{"formula": "low-density a-InGaZnO4 model with ρ = 4.75 g·cm⁻³", "case": "O atom (bonded to 3 In at 2.08 to 2.12 Å), quenched, defect-free, sample ID 7", "xc": "LAK on r2SCAN geometries", "remark": "such values missed their lab check; a learned potential made the glass", "¹⁷O quadrupole coupling C_Q (eQV_zz/h) [MHz]": 4.19}